Calculations on Y2Ni4GaSi3 (P-4m2, #115) with DFT-r2SCAN yield a principal EFG component V_zz at the Y site of 3.33 ×10²¹ V/m², an electric field gradient asymmetry η at the yttrium nucleus of 0.33, a principal EFG component V_zz at the Ga site of -5.09 ×10²¹ V/m², an electric field gradient asymmetry η at the gallium nucleus of 0.00, a modulus of the gallium nuclear quadrupole coupling e²Qq/h of 21.1 MHz and a frequency of the uppermost Ga NQR line of 10.5 MHz. Calculations on Ba2UO2N2 (I4/mmm, #139) with DFT-r2SCAN yield a principal EFG component V_zz at the O site of -1.22 ×10²¹ V/m², an electric field gradient asymmetry η at the oxygen nucleus of 0.00, a modulus of the oxygen nuclear quadrupole coupling e²Qq/h of 0.755 MHz, a frequency of the uppermost O NQR line of 0.226 MHz, a principal EFG component V_zz at the N site of -0.83 ×10²¹ V/m² and an electric field gradient asymmetry η at the nitrogen nucleus of 0.23. With DFT-r2SCAN, we obtain for Ag4ZnGa4 (I4/mmm, #139) a principal EFG component V_zz at the Ag site of 1.25 ×10²¹ V/m², an electric field gradient asymmetry η at the silver nucleus of 0.41, a principal EFG component V_zz at the Zn site of -1.92 ×10²¹ V/m², an electric field gradient asymmetry η at the zinc nucleus of 0.00, a modulus of the zinc nuclear quadrupole coupling e²Qq/h of 5.67 MHz and a frequency of the uppermost Zn NQR line of 1.70 MHz. Calculations on C14H14O2S (Pc, #7) with r2SCAN+rVV10 yield a principal EFG component V_zz at the S site of -1.80 ×10²¹ V/m², an electric field gradient asymmetry η at the sulfur nucleus of 0.35, a modulus of the sulfur nuclear quadrupole coupling e²Qq/h of 3.01 MHz and a frequency of the uppermost S NQR line of 1.54 MHz. Calculations on FrBrCl (I4/mmm, #139) with r2SCAN+rVV10 yield a principal EFG component V_zz at the Fr site of 6.50 ×10²¹ V/m², an electric field gradient asymmetry η at the francium nucleus of 0.01, a principal EFG component V_zz at the Br site of 87.1 ×10²¹ V/m², an electric field gradient asymmetry η at the bromine nucleus of 0.00, a modulus of the bromine nuclear quadrupole coupling e²Qq/h of 650 MHz and a frequency of the uppermost Br NQR line of 325 MHz. Calculations on Sr2Ir4GeAs3 (P-4m2, #115) with DFT-r2SCAN yield a principal EFG component V_zz at the Sr site of 1.27 ×10²¹ V/m², an electric field gradient asymmetry η at the strontium nucleus of 0.98, a modulus of the strontium nuclear quadrupole coupling e²Qq/h of 9.37 MHz, a frequency of the uppermost Sr NQR line of 1.43 MHz, a principal EFG component V_zz at the Ge site of -8.27 ×10²¹ V/m² and an electric field gradient asymmetry η at the germanium nucleus of 0.00. Calculations on K3U2ZrO9 (P3m1) with r2SCAN+U yield a principal EFG component V_zz at the Zr site of 0.49 ×10²¹ V/m², an electric field gradient asymmetry η at the zirconium nucleus of 0.00, a modulus of the zirconium nuclear quadrupole coupling e²Qq/h of 2.07 MHz and a frequency of the uppermost Zr NQR line of 0.621 MHz. With r2SCAN+U+rVV10, we obtain for Cs2MnGeCl6 (Fm-3m) a principal EFG component V_zz at the Cs site of 0.00 ×10²¹ V/m², a principal EFG component V_zz at the Mn site of 0.00 ×10²¹ V/m², a principal EFG component V_zz at the Ge site of -0.132 ×10²¹ V/m², an electric field gradient asymmetry η at the germanium nucleus of 0.00, a modulus of the germanium nuclear quadrupole coupling e²Qq/h of 0.626 MHz and a frequency of the uppermost Ge NQR line of 0.104 MHz. With DFT-r2SCAN, we obtain for CaPt4Ge2 (P42/mnm) a principal EFG component V_zz at the Ca site of 1.83 ×10²¹ V/m², an electric field gradient asymmetry η at the calcium nucleus of 0.40, a modulus of the calcium nuclear quadrupole coupling e²Qq/h of 1.81 MHz, a frequency of the uppermost Ca NQR line of 0.381 MHz, a principal EFG component V_zz at the Ge site of 5.85 ×10²¹ V/m² and an electric field gradient asymmetry η at the germanium nucleus of 0.24. With DFT-r2SCAN, we obtain for MnInHfS3 (Cmcm, #63) a principal EFG component V_zz at the Mn site of -5.08 ×10²¹ V/m², an electric field gradient asymmetry η at the manganese nucleus of 0.25, a modulus of the manganese nuclear quadrupole coupling e²Qq/h of 40.5 MHz, a frequency of the uppermost Mn NQR line of 12.0 MHz, a principal EFG component V_zz at the In site of -7.95 ×10²¹ V/m² and an electric field gradient asymmetry η at the indium nucleus of 0.66. With DFT-r2SCAN, we obtain for Mg2Pt3Sb (R-3m, #166) a principal EFG component V_zz at the Mg site of -0.93 ×10²¹ V/m², an electric field gradient asymmetry η at the magnesium nucleus of 0.00, a modulus of the magnesium nuclear quadrupole coupling e²Qq/h of 4.46 MHz, a frequency of the uppermost Mg NQR line of 1.34 MHz, a principal EFG component V_zz at the Sb site of -6.26 ×10²¹ V/m² and an electric field gradient asymmetry η at the antimony nucleus of 0.00. With DFT-r2SCAN, we obtain for AgPdRhF6 (P42nm, #102) a principal EFG component V_zz at the Ag site of 1.49 ×10²¹ V/m², an electric field gradient asymmetry η at the silver nucleus of 0.04, a principal EFG component V_zz at the Rh site of 4.02 ×10²¹ V/m² and an electric field gradient asymmetry η at the rhodium nucleus of 0.20.